Calculated properties

Compound & System & Method & Ti(central)–N(leaving) Wiberg index & q_IAO(central Ti) [e] & IAO charge on the leaving N [e] & Wiberg bond order (WBO) of the forming titanium–chlorine bond \\
\hline
the first transition state in the aqueous cleavage of the Ti-N bond of Ti(OH)3-NHTi(OH)3 (a cluster model of the oxidised surface of a nitride of Ti) by HCl & 3 further explicit waters, etchant at 1 mol/L, its parts already together, a path on which the metal first binds the new group; at this point: Ti-Cl forms & ωB97M-V/SMD//B3LYP-D4 & 0.49 & 1.46 & -0.91 & 0.19 \\